compound & symmetry & case & theory & formation energy [eV] \\
\hline
triclinic Ge3S4Se4Si & P1 & neutral S vacancy defect (VS) (site 4 of 4), 36-atom simulation cell, with respect to the elemental phases & PET-OMat-S (machine-learned potential) & 1.25 \\